In5S5Cl (P2_1/m) (+1.5% (001) biaxial strain) was studied in DFT-PBE, where its strain energy equals 1.785 meV per atom and its average of the two in-plane principal stresses (tension taken as positive) equals 0.775 GPa. Within SevenNet-l3i5+D3(BJ) (machine-learned potential), ordered Hf0.5Zr0.5S2 (P-3m1) (+4.5% (0001) biaxial strain) is found to have a strain energy of 39.45 meV per atom and an average of the two in-plane principal stresses (tension taken as positive) of 6.055 GPa. Pb3CdSeTe3 (Pmmm) (-2.4% uniaxial strain along [010]) was studied in GFN1-xTB (tight binding), where its strain energy equals 13.12 meV per atom and its longitudinal stress in uniaxial tension (+) or compression (−) equals -6.235 GPa. Within DFT-PBE, ordered Mg0.4Cd0.4Hg0.2Se (P3m1) (+3% (11-20) biaxial strain, out-of-plane dimension fixed) is found to have a strain energy of 14.52 meV per atom and an average of the two in-plane principal stresses (tension taken as positive) of 2.641 GPa. SnSb2Se2Te2 (R3m) (+3% uniaxial strain along [1-100], other dimensions held) was studied in rev-vdW-DF2, where its strain energy equals 6.087 meV per atom and its longitudinal stress in uniaxial tension (+) or compression (−) equals 2.143 GPa. HfO2 (Pca2_1) (applied [100]–[010] shear of +1.5%) was studied in PET-MAD-S 1.6 (machine-learned potential), where its strain energy equals 1.026 meV per atom and its shear component of the stress tensor equals 1.989 GPa. half-Heusler TiPtGe (F-43m) (+1.6% [001] uniaxial strain) was studied in PET-OMAD-S (machine-learned potential), where its strain energy equals 1.432 meV per atom and its longitudinal stress in uniaxial tension (+) or compression (−) equals 1.701 GPa. Within DFT-PBEsol, Cu4BiAs3S4 (Pm) (+1.6% biaxial strain in the (001) plane, other dimensions held) is found to have a strain energy of 4.653 meV per atom and an average of the two in-plane principal stresses (tension taken as positive) of 2.410 GPa. P-AuBr (+1.6% (001) biaxial strain, out-of-plane dimension fixed) was studied in PBE+D3(BJ), where its strain energy equals 1.692 meV per atom and its average of the two in-plane principal stresses (tension taken as positive) equals 0.631 GPa. Within DFT-PBE, ordered In0.875Ga0.125 (Cmmm) (+0.75% [100] uniaxial strain) (remark: doubtful) is found to have a strain energy of 0.309 meV per atom. YSc2N3 (I4/mmm) (+0.8% biaxial strain in the (001) plane) was studied in DFT-PBEsol, where its strain energy equals 1.881 meV per atom and its average of the two in-plane principal stresses (tension taken as positive) equals 3.229 GPa. Within PET-OMAD-S (machine-learned potential), ScInAl2N4 (I-4) (-3% biaxial strain in the (001) plane, other dimensions held) is found to have a strain energy of 27.08 meV per atom and an average of the two in-plane principal stresses (tension taken as positive) of -12.32 GPa. LaLuO3 (P3m1) (+1% (0001) biaxial strain) was studied in DFT-PBEsol, where its strain energy equals 2.214 meV per atom and its average of the two in-plane principal stresses (tension taken as positive) equals 2.622 GPa. Within PBE+D3(BJ), Bi5AsSe3Te3 (P3m1) (+2% (0001) biaxial strain) is found to have a strain energy of 5.137 meV per atom and an average of the two in-plane principal stresses (tension taken as positive) of 1.420 GPa. Within DFT (LDA), SiGe (P-6m2) (+2.4% biaxial strain in the (10-10) plane, other dimensions held) is found to have a strain energy of 15.14 meV per atom and an average of the two in-plane principal stresses (tension taken as positive) of 4.623 GPa. Within MACE-MPA-0 (machine-learned potential), B1 KF (+3.6% (111) biaxial strain, out-of-plane dimension fixed) is found to have a strain energy of 10.58 meV per atom and an average of the two in-plane principal stresses (tension taken as positive) of 2.200 GPa. Within DFT (LDA), In5AlPSb5 (Cm) (+2% [100] uniaxial strain) is found to have a strain energy of 1.859 meV per atom and a longitudinal stress in uniaxial tension (+) or compression (−) of 0.983 GPa. Within GFN1-xTB (tight binding), cubic GaAs (+1% (110) biaxial strain) is found to have a strain energy of 1.637 meV per atom and an average of the two in-plane principal stresses (tension taken as positive) of 1.083 GPa. Within rigid-ion Morse (force field), GeSi2O6 (C2) (-2% [100] uniaxial strain) is found to have a strain energy of 0.990 meV per atom and a longitudinal stress in uniaxial tension (+) or compression (−) of -1.127 GPa. ordered PtS0.75Se0.75Te0.5 (Pm) (ε = +1.6% along [010], all other strain components zero) was studied in DFT-PBEsol, where its strain energy equals 2.782 meV per atom and its longitudinal stress in uniaxial tension (+) or compression (−) equals 2.758 GPa. Within PET-OMat-S (machine-learned potential), V2WCN2 (Amm2) (+3% (001) biaxial strain) is found to have a strain energy of 38.40 meV per atom and an average of the two in-plane principal stresses (tension taken as positive) of 21.09 GPa. Within DFT-r2SCAN, chalcopyrite BeSiN2 (I-42d) (+2.4% uniaxial strain along [001]) is found to have a strain energy of 5.011 meV per atom and a longitudinal stress in uniaxial tension (+) or compression (−) of 8.292 GPa. WIrO4 (Pmmm) (-1% uniaxial strain along [100]) was studied in MACE-MPA-0 (machine-learned potential) (remark: doubtful: it relaxed to a cell whose proportions differ from the given one's by over 8%), where its strain energy equals 1.066 meV per atom and its longitudinal stress in uniaxial tension (+) or compression (−) equals -2.891 GPa. Within CHGNet 0.3.0 (machine-learned potential), rock-salt PbTe (Fm-3m) (-1.5% [111] uniaxial strain) is found to have a strain energy of 0.303 meV per atom and a longitudinal stress in uniaxial tension (+) or compression (−) of -0.176 GPa.